Simulation summary

| formula | case | theory | remark | energy relative to the bulk monoclinic (P21/c) phase and free H2O at 0 K [meV per cation] | energy of the crystal that it was cut from relative to the bulk monoclinic (P21/c) phase [meV per cation] |
|---|---|---|---|---|---|
| antipolar o-ZrO<sub>2</sub> (210) film (Pbca, freestanding, 8 cation layers thick) | indexed on a 10.1 × 5.3 × 5.1 Å cell, with 6 H2O taken up on each face per 74 Å² cell | one-shot HSE06 on r2SCAN+rVV10 orbitals and geometries | not checked against measurements | -10.5 | 54.5 |